Calculated properties

Calculations on Mg2Ga2Se2S3 in P-3m1 with r2SCAN+rVV10 yield a ⟨m*⟩(heavier carrier)/⟨m*⟩(lighter carrier) of 11.21.